In2O3 (Ia-3) with As on 3.12% of the In sites (9.5×10²⁰ cm⁻³), periodic array of neutral dopants, site beside 6 O, at the undoped r2SCAN lattice, site symmetry 1, no spin-orbit coupling
functional: HSE06 on r²SCAN geometries
remark: not checked against measurements; another form is close in energy, and other methods may prefer it
calculated Ē_IB − E_VBM of the lowest in-gap impurity band: 0.07 eV
calculated bottom of the lowest dopant-induced band in the gap, with respect to the VBM: 0.04 eV
calculated top of the lowest impurity band in the band gap, measured from the valence band maximum: 0.10 eV
lowest in-gap IB filling: 100 %
fraction on As of the lowest impurity band in the gap: 0.0 %
share on As's neighbours of the lowest impurity band in the gap: 27 %